DFT results

* La4CuAl3O12 (space group C2/c): HSE06 hybrid DFT theoretical band-gap energy 2.51 eV